First-principles data

With DFT (r2SCAN), we obtain for the Ta-Ni-Rh compound Ta6NiRh (Pm-3, cubic) a DOS at E_F of 0.60 per eV per atom.

With r2SCAN+rVV10, we obtain for the palladium vanadium selenide PdVSe5 (Cmcm, orthorhombic) a DOS at E_F of 0.24 per eV per atom.

With DFT (r2SCAN), we obtain for the Hf-Rh-Ag compound Hf2Rh2Ag (P4/mbm, tetragonal) a DOS at E_F of 0.66 per eV per atom.

Calculations on the Gd-Ir-Pb compound Gd2IrPb (P4/mmm, tetragonal) with DFT (r2SCAN) yield a DOS at E_F of 0.47 per eV per atom.

Calculations on the Li-Cd-Al compound Li4CdAl3 (P-4m2, tetragonal) with DFT (r2SCAN) yield a DOS at E_F of 0.18 per eV per atom.

With DFT (r2SCAN), we obtain for the Cr-Pd-Pt compound Cr2Pd6Pt (Fmmm, orthorhombic) a DOS at E_F of 1.06 per eV per atom.

Calculations on the Ba-In-Sn compound Ba3In9Sn2 (Immm, orthorhombic) with DFT (r2SCAN) yield a DOS at E_F of 0.42 per eV per atom.

Calculations on Pt7Sn (Fm-3m) with DFT (r2SCAN) yield a DOS at E_F of 1.17 per eV per atom.